DFT results

Calculations on UNi4Pt (space group R3m) with r2SCAN meta-GGA yield a calculated energy band gap of 0.00 eV.
With r²SCAN+rVV10, we obtain for the (001) surface of WRu2 (space group I41/amd) (11.7 Å film) a calculated energy band gap of 0.00 eV.
Calculations on the (001) surface of W2Mo (space group Cmcm) (11.1 Å film) with DFT-LDA yield a calculated energy band gap of 0.00 eV.
With r2SCAN meta-GGA, we obtain for the (110) surface of RbKCdO2 (space group I4mm) (8.5 Å film) a calculated energy band gap of 2.11 eV.
With DFT (PBEsol), we obtain for Al3NiRh2 (space group P2/m, No. 10) a calculated energy band gap of 0.00 eV.
Calculations on Rh3V2(010) (space group Immm, No. 71) (3.6 Å film) with HSE06 hybrid DFT yield a calculated energy band gap of 0.00 eV.
With HSE06 hybrid DFT, we obtain for a (11-20)-oriented slab of Mo2TaC (about 8 Å thick (on the ordered crystal's own axes), with V for the outermost Mo) a calculated energy band gap of 0.00 eV.
With HSE06 hybrid DFT, we obtain for chromium diarsenide (space group C2/m, No. 12) a calculated energy band gap of 0.00 eV.